When water-induced Ge–O bond scission in aqueous GeH(SiH₃)₂-OH (a molecular model of SiGe) (associative reaction in pure water with 3 more waters included explicitly) is calculated with ωB97M-V/SMD//B3LYP-D4 (remark: this method missed its lab check), the electronic energy of the entrance-channel complex relative to the separated-reactant asymptote is -31.5 kJ mol⁻¹, the ΔE_elec of TS1 (Ge–O formation, 2 H transfers) vs. separated reactants is 61.2 kJ mol⁻¹, the adduct-intermediate electronic energy measured from the reactants at infinite separation is 60.8 kJ mol⁻¹, the relative electronic energy of TS2 (Ge–O scission with 2 H transfers, separated reactants = 0) is 61.4 kJ mol⁻¹ and the electronic energy of the product complex relative to the isolated reactants is -30.2 kJ mol⁻¹. When Sb on Se's site in zinc-blende ZnSe [F-43m] (charge -1, no free-carrier scattering, 1e20 defects/cm³) is calculated with PBEsol (partly with r2SCAN force constants) + T-matrix and Boltzmann transport (remark: the same calculation in r2SCAN missed its lab check on dopants that give free carriers; the defect's scattering is probably a little low; the change in the bonds probably reaches beyond the atoms calculated), the average defect scattering rate of 0.5 THz phonons from the force-constant difference alone is 0.015 ns⁻¹, the average defect scattering rate of 1 THz phonons from the force-constant difference alone is 0.36 ns⁻¹, the average defect scattering rate of 1.5 THz phonons from the force-constant difference alone is 9.1 ns⁻¹, the average defect scattering rate of 2 THz phonons from the force-constant difference alone is 37 ns⁻¹ and the average defect scattering rate of 3 THz phonons from the force-constant difference alone is 16 ns⁻¹.